Computed values

HSE06 hybrid DFT run on tetragonal La2Cu3AuAs4 [No. 115] (remark: doubtful) finished: DOS within ~0.4 eV of EF = 0.133 states/eV per atom
DFT-LDA run on monoclinic Ga3AlN3As [No. 8], Cd_Al (site 1 of 2), substitution level 1/4 finished: DOS within ~0.4 eV of EF = 0.052 states/eV per atom
HSE12 run on Sr2MgAu4In3 [C222], Li substituting for Au (site 1 of 3), 1 in 12 finished: DOS within ~0.4 eV of EF = 0.407 states/eV per atom
r2SCAN+D3(BJ) run on triclinic In5AlN5As [No. 1], neutral O_i, simulation box of 24 atoms finished: DOS within ~0.4 eV of EF = 0.056 states/eV per atom
r2SCAN meta-GGA run on monoclinic Hf2Ti3Ge4 [No. 14] finished: DOS within ~0.4 eV of EF = 0.572 states/eV per atom
WC run on monoclinic AgAuTe [No. 12], S_Te, dopant: S, 12.5% finished: DOS within ~0.4 eV of EF = 0.206 states/eV per atom
HISS run on trigonal Ag2Cu5Al5 [No. 156], neutral Cu_Al (site 5 of 5), simulation box of 48 atoms finished: DOS within ~0.4 eV of EF = 0.239 states/eV per atom
rev-vdW-DF2 run on tetragonal YAlGe [No. 139] finished: DOS within ~0.4 eV of EF = 0.435 states/eV per atom
DFT (PBEsol) run on orthorhombic CrIr5 [No. 38] finished: DOS within ~0.4 eV of EF = 0.901 states/eV per atom
r2SCAN meta-GGA run on hexagonal VMoIr6 [No. 187], neutral v_Ir (site 2 of 2), simulation box of 24 atoms finished: DOS within ~0.4 eV of EF = 0.550 states/eV per atom
HSE06 hybrid DFT run on monoclinic CoAlSi [No. 11] finished: DOS within ~0.4 eV of EF = 0.325 states/eV per atom
MVS run on ThCr2Si2-type NpCo2Si2, Al_Co, dopant: Al, 25% (remark: not the ground state) finished: DOS within ~0.4 eV of EF = 0.817 states/eV per atom, spin polarization near EF = 3.79 %, total spin moment per cell = 8.735 μB, largest single-site spin moment (m_max) = 3.339 μB
r2SCAN meta-GGA run on orthorhombic TiIr2Al8 [No. 71] finished: DOS within ~0.4 eV of EF = 0.311 states/eV per atom
HISS run on Au7AgIn6Sn2 [Pmm2], neutral Au-on-In antisite (site 4 of 4), 32-atom cell finished: DOS within ~0.4 eV of EF = 0.283 states/eV per atom
r2SCAN meta-GGA run on rhombohedral Hf2IrGa3 [No. 166] finished: DOS within ~0.4 eV of EF = 0.531 states/eV per atom
MS1 run on monoclinic Fe5Co3B4 [No. 8], Zn_Fe (site 4 of 5), substitution level 1/15 finished: DOS within ~0.4 eV of EF = 0.479 states/eV per atom, spin polarization near EF = -38.58 %, total spin moment per cell = 42.62 μB, largest single-site spin moment (m_max) = 2.568 μB
r2SCAN meta-GGA run on NiAs-type AlAs [No. 194], O_As, substitution level 1/18 finished: DOS within ~0.4 eV of EF = 0.125 states/eV per atom
DFT (PBEsol) run on cubic TaMn2Si [No. 225], Ge_Si, substitution level 1/8 finished: DOS within ~0.4 eV of EF = 0.849 states/eV per atom, spin polarization near EF = -42.31 %, total spin moment per cell = 7.405 μB, largest single-site spin moment (m_max) = 0.547 μB
DFT (PBEsol) run on triclinic InAg8Te6 [No. 1], mid pair finished: DOS within ~0.4 eV of EF = 0.294 states/eV per atom
DFT (PBEsol) run on CaAu2Si2 [Fmmm] finished: DOS within ~0.4 eV of EF = 0.284 states/eV per atom
DFT-LDA run on B20 PtAl, Mg_Al, dopant: Mg, 25% finished: DOS within ~0.4 eV of EF = 0.357 states/eV per atom
DFT (PBEsol) run on Mg9Si5 [P63/m], Al substituting for Si (site 2 of 3), 1 in 10 finished: DOS within ~0.4 eV of EF = 0.217 states/eV per atom
HSE12s run on triclinic Hf3Zr3CN3 [No. 1], neutral V_Hf (site 3 of 3), simulation box of 30 atoms finished: DOS within ~0.4 eV of EF = 0.352 states/eV per atom
optB88-vdW run on cubic TaPdCu4 [No. 216], neutral Pd_Ta, simulation box of 24 atoms finished: DOS within ~0.4 eV of EF = 0.458 states/eV per atom